At the DFT-HSE06 level, Na2AgCl3 (space group Immm) (-2% biaxial strain in the (001) plane) (remark: without LO-TO splitting) shows a highest Γ-point phonon frequency of 206 1/cm.
According to DFT-r2SCAN, AuSbSn (space group No. 216) (remark: without LO-TO splitting) has a highest Γ-point phonon frequency of 90 1/cm.
In experiments on BeO (bromellite, P63mc), the highest zone-centre phonon is 1097 cm⁻¹ (Raman). At the DFT-r2SCAN level, BeO (beryllia) (space group No. 216) (remark: without LO-TO splitting) shows a highest Γ-point phonon frequency of 701 1/cm.
At the DFT-PBEsol level, PdAuZn (space group I4mm) (+2.25% biaxial strain in the (001) plane) (remark: without LO-TO splitting) shows a highest Γ-point phonon frequency of 197 1/cm.
According to DFT-r2SCAN, CaZn4Te5 (space group No. 119) (remark: without LO-TO splitting) has a highest Γ-point phonon frequency of 248 1/cm.
At the r2SCAN+D3(BJ) level, Zr3SSe5 (space group P3m1) (-1% biaxial strain in the (0001) plane) (remark: without LO-TO splitting) shows a highest Γ-point phonon frequency of 322 1/cm.
At the DFT-HSE06 level, Cr2MoVN4 (space group P3m1) (remark: without LO-TO splitting) shows a highest Γ-point phonon frequency of 658 1/cm.
According to PET-OMat-S (machine-learned potential), In4GaP2Sb3 (space group No. 160) (+2.4% biaxial strain parallel to (0001)) (remark: without LO-TO splitting) has a highest Γ-point phonon frequency of 287 1/cm.
At the GFN1-xTB (tight binding) level, AlIn3NP3 (space group No. 8) (+2.4% shear deformation between [100] and [010]) (remark: without LO-TO splitting) shows a highest Γ-point phonon frequency of 524 1/cm.
According to DFT-PBEsol, Zr2TaNbGe2 (space group No. 71) (-3% biaxial strain parallel to (001)) (remark: without LO-TO splitting) has a highest Γ-point phonon frequency of 302 1/cm.
At the DFT (LDA) level, Cu2SnS3 (space group Imm2) (remark: without LO-TO splitting) shows a highest Γ-point phonon frequency of 348 1/cm.
According to DFT-PBEsol, Rb2PdF3Cl (space group Amm2) (remark: without LO-TO splitting) has a highest Γ-point phonon frequency of 511 1/cm.
At the DFT-HSE06 level, LaAgGa2Al (space group I-4m2) (remark: without LO-TO splitting) shows a highest Γ-point phonon frequency of 261 1/cm.
At the DFT-r2SCAN level, Ta3Cr (space group P4/mmm) (remark: without LO-TO splitting) shows a highest Γ-point phonon frequency of 259 1/cm.
According to PET-OMAD-S (machine-learned potential), YTaAs (space group No. 139) (+2.25% biaxial strain parallel to (001)) (remark: without LO-TO splitting) has a highest Γ-point phonon frequency of 200 1/cm.
According to PET-OMat-S (machine-learned potential), AgCu3Ga2 (space group No. 156) (remark: without LO-TO splitting) has a highest Γ-point phonon frequency of 213 1/cm.
At the MACE-MPA-0 (machine-learned potential) level, Zr4CO3 (space group No. 10) (remark: doubtful: it relaxed to a cell whose proportions differ from the given one's by over 8%; without LO-TO splitting) shows a highest Γ-point phonon frequency of 622 1/cm.
At the DFT-PBEsol level, Y2Fe2CSi2 (space group C2/m) (remark: without LO-TO splitting) shows a highest Γ-point phonon frequency of 878 1/cm.
According to MACE-MPA-0 (machine-learned potential), VNb2W3 (space group No. 123) (remark: without LO-TO splitting) has a highest Γ-point phonon frequency of 271 1/cm.
According to DFT-r2SCAN, Sc2S3 (space group R-3c) (remark: without LO-TO splitting) has a highest Γ-point phonon frequency of 349 1/cm.
According to DFT-r2SCAN, LaGeN2F (space group No. 63) (-2.4% strain along [100], no Poisson relaxation) (remark: without LO-TO splitting) has a highest Γ-point phonon frequency of 984 1/cm.
At the DFT-PBEsol level, Al3AsSb2 (space group No. 44) (at a pressure of 6 GPa) (remark: without LO-TO splitting) shows a highest Γ-point phonon frequency of 384 1/cm.
According to DFT-PBEsol, InAlSTe (space group No. 6) (+0.5% biaxial strain parallel to (001)) (remark: without LO-TO splitting) has a highest Γ-point phonon frequency of 416 1/cm.
According to DFT-r2SCAN, NaO2Cl (space group C2/c) (-0.5% uniaxial strain along [001]) (remark: without LO-TO splitting) has a highest Γ-point phonon frequency of 842 1/cm.